Calculated properties

When Cl_S at the perfect screw dislocation in zinc sulfide in F-43m, #216 (Burgers vector 1/2⟨110⟩, line along ⟨110⟩, core structure: shuffle set, in the middle of a six-membered ring, one defect per 15.2 Å of line) is calculated with r2SCAN meta-GGA, the distance from Cl to its nearest atom (in the bulk, charge +1) is 2.56 Å and the Löwdin charge of Cl (in the bulk, charge +1) is -0.64 e.